DFT results

With r²SCAN+rVV10, we obtain for rhombohedral CaSnF6(01-12) grown on cubic Xe(111) a work of separation of 0.123 J/m^2, a shortest distance across the interface of 3.29 Å and an interface dipole of -0.200 eV.

Calculations on hexagonal CdS(10-10) grown on InSe(0001) (P-6m2) with r²SCAN+rVV10 yield a work of separation of 0.319 J/m^2, a shortest distance across the interface of 3.07 Å and an interface dipole of 0.648 eV.

With r²SCAN+rVV10, we obtain for 1T-PtTe2(0001) grown on orthorhombic LaAsTe(100) (remark: this method failed a lab check: work of separation) a work of separation of 0.643 J/m^2.

Calculations on NaCl-type TbAs(100) grown on hexagonal Tb(10-10) with r²SCAN+rVV10 yield a work of separation of 1.65 J/m^2, a shortest distance across the interface of 2.76 Å and a work function of TbAs minus that of Tb of 0.577 eV.

With r²SCAN+rVV10, we obtain for cubic CoO(100) grown on high-temperature BaGeO3(001) a work of separation of 0.850 J/m^2, a shortest distance across the interface of 2.14 Å and an interface dipole of 1.77 eV.

Calculations on tetragonal RbN3(100) grown on cubic ZrO2(111) with r²SCAN+rVV10 yield a work of separation of 0.558 J/m^2, a shortest distance across the interface of 2.25 Å and an interface dipole of -1.12 eV.

Calculations on ReO3-type ScF3(110) grown on cubic SrTiO3(100), lattice match 3 with r²SCAN+rVV10 yield a work of separation of 1.18 J/m^2, a shortest distance across the interface of 2.07 Å and an interface dipole of 5.07 eV.

Calculations on Fm-3m Au(100) on P213 RuSi(100) with r²SCAN+rVV10 (remark: this method failed a lab check: work of separation) yield a work of separation of 2.72 J/m^2.